Computed values

When SrMn₂Sb₂ (space group No. 164) is calculated with rev-vdW-DF2 (remark: not the ground state), the mean density of states in a window of roughly ±0.2 eV centred on EF is 1.144 states/eV per atom, the spin polarisation near the Fermi level is -43.62 % and the largest single-site spin moment (m_max) is 2.980 μ_B.

We ran r²SCAN on HfZrTi₂O₈ (space group No. 21) (+3% strain applied along the [010] axis) and found that its calculated minimum vertical band gap is 2.762 eV.

We ran GGA-PBEsol on Ag₂Cu₃AuSn₂ (space group No. 6) and found that its formation energy from the elements is -0.02 eV per atom.

We ran r²SCAN on a two-dimensional crystal of In₂Ga₂Se₃Te (under an in-plane biaxial strain of +3%) (remark: doubtful) and found that its EA is 4.32 eV.

We ran AM05 on BaSr2Ti3O9 (space group P-3m1) and found that its mean atomic volume is 12.1 A^3/atom.

When In₂GaAlO₆ (space group No. 146) (+1.5% strain applied along the [11-20] axis) is calculated with GGA-PBEsol, the lattice parameter a is 5.207 Å, the lattice parameter c is 13.54 Å, the mass density is 6.550 g/cm³, the mean nearest-neighbour distance is 1.960 Å, the shortest center-to-vertex distance in the O coordination polyhedron is 1.890 Å and the maximum distance from O to its first-shell neighbors is 2.287 Å.

We ran GGA-PBEsol on AlVO₄ (aluminum vanadate) (space group No. 88) and found that its formation energy from the elements is -2.51 eV per atom.

We ran GGA-PBE on a sheet of HfSn3Se6S2 and found that its ionization potential is 5.92 eV.

We ran r2SCAN+rVV10 on orthorhombic germanium selenide and found that its direction-averaged hole mass mh (harmonic mean) is 1.147 m_0.

We ran GGA-PBE on AuInSn3 (space group Cc) (+1% biaxial strain in the (100) plane, other dimensions held) and found that its mean density of states in a window of roughly ±0.2 eV centred on EF is 0.440 states/eV per atom and its ⟨σ∥⟩ (tension positive) is 0.971 GPa.

When InAlO₃ (space group No. 161) is calculated with GGA-PBE, the average electron effective mass is 0.27 m_0.

We ran PBE0@PBE on Cs4BiTaCl12 (space group R-3m) (-1% biaxial strain in the (0001) plane) and found that its calculated Eg is 3.00 eV.